DFT results

Calculations on F at the O position in α-Al2O3 (R-3c, No. 167) (charge 0, spin 1/2, about C2 symmetry, nucleus: Al with 5 O at 1.82 to 2.02 Å, with the most spin, mean of 2 alike) with DD-PBE0 on HSE06 geometries (remark: this charge is never the stable one; the isotropic part lacks core polarization) yield a ²⁷Al Fermi contact coupling A_iso of 596 MHz and an axial part b of the aluminum-27 hyperfine interaction (A∥ = A_iso + 2b) of 23.7 MHz. With HSE06, we obtain for As at the Al position in wurtzite AlN (P63mc, No. 186) (charge +1, spin 1/2, about Cs symmetry, nucleus: Al with 4 N at 1.88 to 1.90 Å, 7.71 Å from the atom with the most spin, mean of 2 alike) (remark: this charge is never the stable one; rough, as it's sensitive to the k-mesh; the isotropic part lacks core polarization) a ²⁷Al Fermi contact coupling A_iso of 5.80 MHz and an axial part b of the aluminum-27 hyperfine interaction (A∥ = A_iso + 2b) of 0.28 MHz.